Calculated properties

ωB97M-V/SMD//B3LYP-D4 with 12 explicit outer waters predicts that [Zn(C6H5O7)(OH)(H2O)]2− in water (trigonal bipyramidal, singlet, ligand bound by 1 alcohol OH and 2 carboxyl O, protonated at coordinated alcohol O; ligand, in any protonation state: citrate) has a Σq_IAO(outer H2O) of -0.64 e.

ωB97M-V/SMD//B3LYP-D4 with 12 explicit outer waters predicts that [MoF4(OH)(H2O)]- in aqueous media (octahedral, triplet) has a Σq_IAO(outer H2O) of -0.08 e.